According to r²SCAN, FeRh2Al8 [Immm] has a maximum spin moment within an atomic sphere of 1.86 μB.
According to r2SCAN+U, TlFe(CO3)2 [R-3] has a maximum spin moment within an atomic sphere of 4.05 μB.